{"formula": "Ca3MnO4", "sg": "C2/m", "xc": "r²SCAN+U", "mean Bader basin volume (Ca) [Å³]": 11.3, "mean Bader basin volume (Mn) [Å³]": 10.9, "mean Bader basin volume (O) [Å³]": 14.9}
{"formula": "MgCu2Al", "sg": "P63/mmc", "xc": "r2SCAN", "unscreened plasma energy of free electrons [eV]": 7.32, "least unscreened plasma energy over polarisations [eV]": 6.13, "lowest plasmon [eV]": 14.23, "plasmonic quality −ε1/ε2 at 633 nm": 0.15, "sunlight absorbed by an opaque piece [%]": 30, "daylight through a 10 nm film [%]": 18}
{"formula": "tetragonal InPt₁₂Mg₃", "sg": "P4/mmm", "xc": "r2SCAN", "mean Bader charge (Mg) [e]": 1.66, "mean Bader charge (Pt) [e]": -0.51, "mean Bader charge (In) [e]": 1.14}
{"formula": "trigonal Al₂PrSi₂", "sg": "P3̄m1", "xc": "r2SCAN", "plasma frequency [eV]": 4.48, "rms Fermi velocity [×10⁵ m/s]": 7.01, "resistivity times mean free path [×10⁻¹⁶ Ω m²]": 18.3, "lowest plasma frequency [eV]": 1.91, "highest plasma frequency [eV]": 5.32, "resistivity times mean free path along best axis [×10⁻¹⁶ Ω m²]": 13.2}
{"formula": "triclinic V₃O₅F", "sg": "P1̄", "xc": "HSE06", "calculated least direct gap [eV]": 1.71}
{"formula": "orthorhombic Ca₃TeS₂", "sg": "Immm", "xc": "r²SCAN+rVV10", "electrons per atom (filled shells, Te 5s)": 1.8, "band centre from the valence band top (filled shells, Te 5s) [eV]": -10.17, "electrons per atom (filled shells, Te 5p)": 5.4, "band centre from the valence band top (filled shells, Te 5p) [eV]": -1.66, "electrons per atom (filled shells, S 3p)": 5.4, "band centre from the valence band top (filled shells, S 3p) [eV]": -2.22}
{"formula": "orthorhombic GaIr₂Zr₂", "sg": "Immm", "xc": "r2SCAN", "interband ε2 (0.5 eV)": 47, "interband ε2 (0.75 eV)": 48, "interband ε2 (1 eV)": 34, "interband ε2 (1.25 eV)": 29, "interband ε2 (1.5 eV)": 21, "interband ε2 (2 eV)": 12}
{"formula": "hexagonal Cr₂TaB₆", "sg": "P6/mmm", "xc": "r2SCAN", "quadrupole coupling size (Cr) [MHz]": 5.74, "highest NQR line (Cr) [MHz]": 2.87, "field gradient Vzz (B) [×10²¹ V/m²]": -0.53, "field gradient's asymmetry (B)": 0.59, "quadrupole coupling size (B) [MHz]": 0.519, "highest NQR line (B) [MHz]": 0.274}